Computed values

[GGA-PBEsol] CrMn2Co [P4/mmm, #123] (remark: doubtful): lattice constant a = 2.849 Å, lattice constant c = 5.534 Å, density = 8.163 g/cm³, mean distance to the nearest neighbour = 2.440 Å, shortest distance between two atoms = 2.436 Å
[r²SCAN] La4GeAs2 [I-42d], Pb substituting for Ge, 1 in 4: lattice constant a = 9.358 Å, lattice constant c = 9.275 Å, mean distance from the doped site to its 8 nearest neighbours = 3.334 Å, change in volume per atom = 1.595 %
[r²SCAN] Co2AlSi2 [P-3m1, #164], Si-site Mg, Mg doping level: 25%: lattice constant a = 3.937 Å, lattice constant c = 4.761 Å, mean distance from the doped site to its 11 nearest neighbours = 2.684 Å, change in volume per atom = 6.196 %
[r²SCAN+D3(BJ)] NbTi2Mo2S10 [Cm, #8]: lattice constant a = 27.45 Å, lattice constant b = 3.249 Å, lattice constant c = 6.297 Å
[GGA-PBEsol] In2S2Te [I41md], As substituting for S, 1 in 12: lattice constant a = 7.505 Å, lattice constant c = 11.08 Å, mean distance from the doped site to its 3 nearest neighbours = 2.624 Å, change in volume per atom = 0.260 %
[r²SCAN] Ga7AlSb8 [Cm, #8]: lattice constant a = 7.514 Å, lattice constant b = 4.339 Å, lattice constant c = 28.46 Å
[r²SCAN] HfPdSi [P2_1/m, #11], Si-site In (next to 4 Hf and 5 Pd), substitution level 1/12: lattice constant a = 6.611 Å, lattice constant b = 3.917 Å, lattice constant c = 11.35 Å, mean distance from the doped site to its 9 nearest neighbours = 2.745 Å, change in volume per atom = 1.750 %
[r²SCAN] Cu3AsS4 [I-42m], Mn substituting for As, 1 in 5: lattice constant a = 5.256 Å, lattice constant c = 10.46 Å, mean distance from the doped site to its 4 nearest neighbours = 2.269 Å, change in volume per atom = -0.311 %
[r²SCAN] Zr3Co2Cu3 [P31m]: lattice constant a = 6.613 Å, lattice constant c = 3.290 Å
[r²SCAN] MAX-phase Ta2GaC, Ga-site Ge, substitution level 1/8: lattice constant a = 3.116 Å, lattice constant c = 13.48 Å, mean distance from the doped site to its 12 nearest neighbours = 2.950 Å, change in volume per atom = -0.003 %
[r²SCAN] Hf2TaNbC4 [I4/mmm, #139]: lattice constant a = 4.555 Å, lattice constant c = 9.074 Å
[r²SCAN] In4AlP2As3 [Cm, #8], In-site Hg (site 2 of 4), substitution level 1/12: lattice constant a = 7.234 Å, lattice constant b = 4.188 Å, lattice constant c = 17.43 Å, mean distance from the doped site to its 4 nearest neighbours = 2.609 Å, change in volume per atom = -0.197 %
[r²SCAN] Ti5Ge3O [P6_3/mcm, #193], Ti-site Zr (8-fold site), substitution level 1/20: lattice constant a = 7.525 Å, lattice constant c = 5.252 Å, mean distance from the doped site to its 8 nearest neighbours = 2.695 Å, change in volume per atom = 1.478 %
[r²SCAN] Mg3InAlN4 [Cc]: lattice constant a = 11.03 Å, lattice constant b = 6.919 Å, lattice constant c = 5.839 Å
[r²SCAN+D3(BJ)] P2S5 [C2/c], Ge substituting for P, 1 in 8: lattice constant a = 12.08 Å, lattice constant b = 6.325 Å, lattice constant c = 9.408 Å, mean distance from the doped site to its 4 nearest neighbours = 2.231 Å, change in volume per atom = 0.852 %
[HSE] Rb3PtH5 [P4/mbm, #127]: lattice constant a = 7.806 Å, lattice constant c = 5.983 Å